Calculated properties

crystal	case	functional	remark	result
aqueous Si(OH)₃-OSiH₃ + H₃PO₄ + H₃O⁺ reaction (Si–O cleavage, SiO₂ cluster model)	3 further explicit waters, etchant at 1 mol/L, its parts already together, associative path	LC-ωPBE-D3(BJ)/SMD//B3LYP-D4	this method missed its lab check; a lower path may exist	maximum Gibbs energy rise from the reactants or any minimum to a later transition state at 25 °C 73.0 kJ/mol; log10 of the per-bond transition state theory rate in s⁻¹ at 25 °C with 1 M preformed etchant complex 0.0
aqueous oxidation of the Si-Si bond of SiH(OSiH3)(SiH3)-SiH3 (a cluster model of silicon's native oxide) by ClO⁻	3 further explicit waters, etchant at 1 mol/L, one-step oxidation	PBE0-D3(BJ)/SMD//B3LYP-D4	this method missed its lab check; only the oxidant's O transfer was searched, and its Cl transfer may be much faster	maximum Gibbs energy rise from the reactants or any minimum to a later transition state at 25 °C 49.1 kJ/mol; decadic logarithm of the Eyring–Polanyi rate per bond in s⁻¹ at 25 °C with etchant at 1 mol dm⁻³ 4.2
aqueous oxidation of the Si-B bond of SiF3-BH3⁻ (a cluster model of boron-doped silicon) by peracetic acid	3 further explicit waters, etchant at 1 mol/L, an alternative to the lowest path found, one-step oxidation	LC-ωPBE-D3(BJ)/SMD//B3LYP-D4	this method missed its lab check	maximum Gibbs energy rise from the reactants or any minimum to a later transition state at 25 °C 133.0 kJ/mol
rupture of the B–O linkage in [BF₃-OSiH₃]⁻, a molecular cluster model of borosilicate glass, on reaction with OH⁻ under aqueous conditions	3 further explicit waters, etchant at 1 mol/L, direct path with no adduct	r²SCAN-D4/SMD//B3LYP-D4	this method missed its lab check; continuum solvation is poor at so high a charge	maximum Gibbs energy rise from the reactants or any minimum to a later transition state at 25 °C 179.6 kJ/mol; decadic logarithm of the Eyring–Polanyi rate per bond in s⁻¹ at 25 °C with etchant at 1 mol dm⁻³ -18.7
aqueous cleavage of the Si-Si bond of SiH2-Si on an edge of a ten-atom cage cut from silicon and capped with H, as on a (100) face (a cluster model of silicon) by acid hydrolysis with H3O⁺	3 further explicit waters, etchant at 1 mol/L, direct path with no adduct	ωB97M-V/SMD//B3LYP-D4	this method missed its lab check; probably too high, as the hydronium must stay beside the bond	maximum Gibbs energy rise from the reactants or any minimum to a later transition state at 25 °C 170.2 kJ/mol; decadic logarithm of the Eyring–Polanyi rate per bond in s⁻¹ at 25 °C with etchant at 1 mol dm⁻³ -17.0; log10 of the bimolecular Eyring rate constant per bond (L mol⁻¹ s⁻¹, 25 °C, dilute limit) -17.0